Compound  Space group  Method  Result
Ga3InN2O3  P6_3mc  r2SCAN  density 6.41 g/cm³; energy above competing phases 37 meV/atom; cohesive energy 4.57 eV/atom
CrRhTa2  Fm-3m  r2SCAN  density 14.05 g/cm³; energy above competing phases 146 meV/atom; cohesive energy 6.38 eV/atom; states at Fermi level 0.93 per eV per atom
MgO4Ti2  I4_1/a  r2SCAN+U  calculated least direct gap 0.98 eV
HNbO4V  Cc  r2SCAN+rVV10  energy of formation -2.40 eV per atom
Li2InAlS4  I-4  HSE06  calculated band gap 4.04 eV
CuF4Rb  I4/mcm  r2SCAN  net moment 0.00 μB per atom
InPtSc  Pnma  PBE  energy of formation -0.87 eV per atom
As2Cs3F13Mn2  C2/m  r2SCAN+U  net moment 0.00 μB per atom
GeMn2Pd  P4/mmm  r2SCAN  largest atomic moment 3.91 μB; magnetisation 0.00 T; size of the spin polarisation at Fermi level 0.0 %; lead of parallel spins over the best other order -34 meV per magnetic atom
Na3GeSe3  P21/c  r2SCAN+rVV10  density 3.58 g/cm³; energy above competing phases -2 meV/atom; cohesive energy 3.24 eV/atom
F5LaOU  P-6m2  r2SCAN  energy of formation -4.14 eV per atom
Fe5CrO8  C2/m  r2SCAN+U  net moment 0.43 μB per atom
NbO2Rb  P6_3/mmc  r2SCAN+rVV10  energy of formation -2.27 eV per atom
BaNaP  P6_3/mmc  r2SCAN+rVV10  energy of formation -0.94 eV per atom
BKO4Si  Cm  r2SCAN  electronic permittivity by r2SCAN 2.52
vanadium antimonate (VSbO4)  P1  r2SCAN+rVV10  largest atomic moment 1.50 μB; magnetisation 0.00 T; lead of parallel spins over the best other order -9 meV per magnetic atom
F6FeNi  P4/mmm  r2SCAN+U  volume 13.6 Å³ per atom
BNbW  Cmcm  PBE  net moment 0.00 μB per atom
I7La3  P-3  r2SCAN+rVV10  energy of formation -1.61 eV per atom
Bi3I4Sb  Cm  r2SCAN+rVV10  volume 40.1 Å³ per atom
Ga2MnN5Zn2  P1  r2SCAN+rVV10  energy of formation -0.38 eV per atom
FeO2Pd  R-3m  r2SCAN+U  density 6.87 g/cm³; energy above competing phases 65 meV/atom; states at Fermi level 0.13 per eV per atom
CoNa4O3  Cc  r2SCAN  largest atomic moment 2.28 μB; magnetisation 0.00 T; lead of parallel spins over the best other order -8 meV per magnetic atom
Cs3Fe4O8  P-4  r2SCAN+U  density 4.34 g/cm³; energy above competing phases 49 meV/atom
orthorhombic chromium(III) molybdate  Pbcn  r2SCAN+U  energy of formation -2.06 eV per atom
BaCd2O3  Pmmn  r2SCAN  net moment 0.00 μB per atom
AgTe3  Im-3m  r2SCAN  net moment 0.00 μB per atom
InIrSc2  Fm-3m  r2SCAN  net moment 0.00 μB per atom
TlOBr  R-3m  r2SCAN  electronic permittivity by r2SCAN 6.27
FeNiP  P4/nmm  r2SCAN  calculated band gap 0.00 eV
CoCs4IO2  Immm  r2SCAN  density 3.67 g/cm³; energy above competing phases 88 meV/atom; cohesive energy 3.03 eV/atom; states at Fermi level 0.33 per eV per atom
MgAuIn  P42/mmc  r2SCAN  calculated band gap 0.00 eV